First-principles data

PET-OMat-S (machine-learned potential) predicts that CaAu5Zn in No. 119 has a bulk modulus of 100 GPa. MACE-MPA-0 (machine-learned potential) predicts that AlIn3Sn2S2 in C2 has a bulk modulus of 46 GPa.